Calculations on Bi₅Fe₂O₁₂ in C2/m with DFT-r2SCAN yield a formation energy of -1.27 eV/atom.
With DFT-r2SCAN, we obtain for a random alloy of CuIn0.5B0.5Se2 in I-42d a formation energy of -0.32 eV/atom.
Calculations on a statistically disordered mixed crystal of ScNb₀.₂₅Ta₀.₇₅O₄ in P2/c with DFT-r2SCAN yield a formation energy of -3.45 eV/atom.
With DFT-r2SCAN, we obtain for Sc5SiO5 in C2/m a formation energy of -2.69 eV/atom.
Calculations on SrV₄O₁₀ in P1̄ with r2SCAN+U yield a formation energy of -2.61 eV/atom.
Calculations on Y₃MoO₇ in C222₁ with r2SCAN+U yield a formation energy of -3.39 eV/atom.
With DFT-r2SCAN, we obtain for a statistically disordered mixed crystal of V₀.₂₅Ta₀.₇₅B₂ in P6/mmm a formation energy of -0.70 eV/atom.
With r2SCAN+rVV10, we obtain for a random alloy of Bi1.75Cr0.25S3 in P1 (remark: The cell didn't keep the structure that is given, since its atoms moved up to 1.4 Å from their sites, so its values are those of a distorted form) a formation energy of -0.48 eV/atom.
With r2SCAN+U, we obtain for a random alloy of ZnV0.5Fe1.5O4 in Fd-3m a formation energy of -1.86 eV/atom.
Calculations on a statistically disordered mixed crystal of YV₀.₂₅Cr₀.₇₅O₃ in Pnma with r2SCAN+U yield a formation energy of -3.24 eV/atom.
With DFT-r2SCAN, we obtain for a statistically disordered mixed crystal of Y₃In₃WO₁₂ in R3̄ a formation energy of -2.77 eV/atom.
With DFT-r2SCAN, we obtain for a random alloy of GaP0.491As0.509 in F-43m a formation energy of -0.48 eV/atom.
With r2SCAN+rVV10, we obtain for ScSnSe3 in Cmc21 a formation energy of -1.14 eV/atom.
Calculations on orthorhombic BeSiN₂ with DFT-r2SCAN yield a formation energy of -1.40 eV/atom.
Experiment gives GdAlO3 (perovskite, Pnma) a formation enthalpy of -1785 kJ/mol (298 K). Calculations on GdAlO₃ in R3̄c with DFT-r2SCAN yield a formation energy of -3.57 eV/atom.
Calculations on La₃Cu₄P₄O₂ in I4/mmm with DFT-r2SCAN yield a formation energy of -1.57 eV/atom.
With DFT-r2SCAN, we obtain for a statistically disordered mixed crystal of Al₀.₅Tb₀.₅B₂ in P6/mmm (remark: The cell didn't keep the structure that is given, since its atoms moved up to 1.0 Å from their sites, so its values are those of a distorted form) a formation energy of -0.28 eV/atom.
With r2SCAN+rVV10, we obtain for a statistically disordered mixed crystal of Pb₀.₂₅₇Sn₀.₇₄₃Te in Fm3̄m a formation energy of -0.33 eV/atom.
As measured, GaTe (C2/m) has a formation enthalpy of -78 kJ/mol (298 K, calorimetry). With r2SCAN+rVV10, we obtain for hexagonal GaTe in P63/mmc a formation energy of -0.41 eV/atom.
Calculations on ZrMnP in Pnma with DFT-r2SCAN yield a formation energy of -1.10 eV/atom.
With DFT-r2SCAN, we obtain for In₂Cr₃O₈ in C2/m a formation energy of -2.13 eV/atom.
With DFT-r2SCAN, we obtain for a statistically disordered mixed crystal of GaP₀.₉₆₇N₀.₀₃₃ in P6₃mc a formation energy of -0.50 eV/atom.
With DFT-r2SCAN, we obtain for Sr₂CaO₃ in P3̄m1 a formation energy of -3.03 eV/atom.
Calculations on a statistically disordered mixed crystal of W₀.₂₅Au₀.₇₅ in Im3̄m with DFT-r2SCAN (remark: The cell didn't keep the structure that is given, since its atoms lie 0.45 Å (rms) from their sites and it was strained by 13%, so its values are those of a distorted form) yield a formation energy of 0.29 eV/atom.